Crystal & Space group & Case & Theory & Remark & Result & observed \\
\hline
Pd$_{8}$AuIn$_{2}$ (001) surface & Immm, #71 & 6.0 Å film & HSE06 hybrid DFT & - & computed band gap 0.00 eV & - \\
rock-salt InP & Fm$\bar{3}$m, #225 & - & r²SCAN+SOC & - & density of states within about 0.4 eV of the Fermi level 0.468 states/eV per atom & - \\
FrLiHgS2 & I-4m2 & - & PET-MAD-S 1.6 (machine-learned potential) & - & shear modulus (Hill average) 17.41 GPa; Young's modulus (Hill average) 43.10 GPa; elastic constant C11 57.95 GPa; elastic constant C12 9.03 GPa; elastic constant C13 15.49 GPa; elastic constant C33 50.55 GPa & - \\
BaPt$_{2}$P & I4$_{1}$/amd, #141 & P-site Se (Se$_\text{P}$), 1 in 8 & DFT (PBEsol) & - & density of states within about 0.4 eV of the Fermi level 0.323 states/eV per atom & - \\
BaCrO$_{4}$ (100) surface & Pnma, #62 & 13.5 Å film & r2SCAN meta-GGA & - & electron affinity 2.95 eV & - \\
FeAg$_{3}$F$_{7}$ & Cmmm, #65 & neutral F vacancy (V$_\text{F}$) (4-fold site), 33-atom cell, from the pure elements & DFT (PBEsol) & not the ground state & formation energy 2.03 eV & - \\
FeAl$_{6}$Si$_{2}$ & P$\bar{6}$2m, #189 & Si-site Ge (Ge$_\text{Si}$), 1 in 6 & HISS+SOC & - & density of states within about 0.4 eV of the Fermi level 0.233 states/eV per atom & - \\
MgV$_{2}$Se$_{4}$ (010) surface & C2/m, #12 & 5.1 Å film & PET-OMat-S (machine-learned potential) & - & surface energy 0.44 J/m² & - \\
ordered CdTe$_{0.375}$Se$_{0.5}$S$_{0.125}$ & P3m1, #156 & - & Stillinger-Weber (force field) & - & shear modulus (Hill average) 26.32 GPa; Young's modulus (Hill average) 66.99 GPa; elastic constant C11 84.24 GPa; elastic constant C12 32.60 GPa; elastic constant C13 29.21 GPa; elastic constant C33 91.51 GPa & - \\
Pb4SnSSe4 & C2/m & - & DFT (PBEsol) & - & volume 27.4 Å³ per atom & - \\
Mo4Ge3Si5 & P4mm & Ta substituting for Mo (site 4 of 4), 1 in 16 & r2SCAN meta-GGA & - & lattice constant a 3.249 Å; lattice constant c 15.97 Å; mean distance from the doped site to its 10 nearest neighbours 2.654 Å; change in volume per atom 0.473 % & - \\
Au$_{3}$GaSn (010) surface & P2$_{1}$/m, #11 & 8.4 Å film & DFT (PBEsol) & - & density of states within about 0.2 eV of the Fermi level 0.372 states/eV per atom & - \\
CdAt2 & P-3m1 & - & rev-vdW-DF2 & - & lowest optical phonon at the zone centre (negative if imaginary) 42.16 cm⁻¹ & - \\
Ag3Sn & P63/mmc & (10-10) surface, 10.3 Å film & DFT (PBEsol) & doubtful & work function 4.39 eV & - \\
CoAu$_{2}$AgIn (11$\bar{2}$0) surface & P3m1, #156 & 8.7 Å film & r²SCAN+rVV10 & - & magnetic moment 0.40 μB per atom & - \\
ordered Ga$_{0.2}$Al$_{0.8}$As$_{0.4}$Sb$_{0.6}$ & P1, #1 & neutral Sb vacancy (V$_\text{Sb}$) (next to 4 Al), 40-atom cell, from the pure elements & AM05 & doubtful: it includes the strain energy of another functional's geometry & formation energy 3.21 eV & - \\
YMnNi4 & F-43m & - & r2SCAN meta-GGA & - & density of states within about 0.4 eV of the Fermi level 0.722 states/eV per atom; spin polarisation near the Fermi level -50.64 %; largest spin moment on one atom 4.141 μB & - \\
NaIO3 & Pnma & neutral Na vacancy, 40-atom cell, from the pure elements & DFT-LDA & doubtful: it includes the strain energy of another functional's geometry & formation energy 5.06 eV & - \\
La$_{2}$Ag$_{2}$O$_{5}$ (100) surface & C2/m, #12 & 12.3 Å film & HSE06 hybrid DFT & doubtful: it includes the strain energy of another functional's geometry & surface energy 0.60 J/m² & - \\
FeWO$_{4}$Cl & P4/nmm, #129 & neutral W vacancy (V$_\text{W}$), 28-atom cell & TASK & not the ground state & net spin moment of the cell 14 μB; largest spin moment on one atom 3.090 μB & - \\
body-centered cubic Au (311) surface & - & 9.3 Å film & r²SCAN+SOC & doubtful: it includes the strain energy of another functional's geometry & surface energy 0.98 J/m² & Au (Fm-3m): mean surface energy = 1.4 J/m² (solid-vapor) \\
Co$_{2}$Pt$_{3}$Cu$_{7}$ & Cmmm, #65 & - & DFT (PBEsol) & - & formation energy -0.01 eV per atom & - \\
ordered GaTe$_{0.5}$Se$_{0.5}$ & C2/m, #12 & two-dimensional crystal, 3 layers & rVV10 & - & electron affinity 4.63 eV & - \\
BaCuCrAs₂ & I4̄m2 & (100) slab, slab thickness = 6.1 Å & WC & - & density of states within about 0.2 eV of the Fermi level 0.357 states/eV per atom; largest spin moment on one atom 3.529 μB & - \\